First-principles data

| Crystal | Space group | System | Method | Result |
|---|---|---|---|---|
| BaMgPt$_2$Al | I$\bar{4}$m2 | (100) surface, 6.4 Å film | HSE06 | mean density of states in a window of roughly ±0.2 eV centred on E$_F$ 0.361 states/eV per atom |
| vacancy-ordered double perovskite K2TiCl6 | Fm-3m | Sr substituting for K, 1 in 8 | r2SCAN | cell length a 9.770 angstrom; average distance from the dopant site to its 12 nearest neighbors 3.349 angstrom; relative change in mean atomic volume -1.548 % |
| CsAg$_3$Se$_2$ | C2/m | (100) surface, 15.2 Å film | r²SCAN+rVV10 | ionization energy 3.93 eV |
| Y3NbO7 | C2221 | - | SOGGA11 | calculated largest E$_g$ near the Fermi energy 3.105 eV; calculated energy of the lowest unoccupied state relative to the highest occupied state 3.105 eV |